Calculated properties

β-Si3N4(0001) covered with NH2 (6.0 nm⁻²) and NH (6.0 nm⁻²), band of the symmetric Si-Cl stretch of Cl bonded to Si (mixed with the skeletal bend at Si bonded to C, two Cl and N; one mode per cell) at the reacting site after the step N-H* + Si(nPr)Cl3 → N-Si(nPr)Cl2* + HCl, 1.5 nm² supercell
functional: PBEsol
remark: not checked against measurements; the product may have lower forms; less sure, as it couples to atoms that were held; rough, from few k-points
integrated IR absorption intensity per cell, summed over both in-plane polarisations: 43 km/mol